{"compound": "added oxygen atom in amorphous MoN", "system": "mean over cells", "method": "r²SCAN", "remark": "not checked against measurements; a most stable site has a host atom moved to another place, and a lower one may have been missed; an unconverged hop may be higher; leaves out a cell with no converged saddle; a learned potential made the glass", "zero-point correction to the activation energy of diffusion [eV]": -0.02}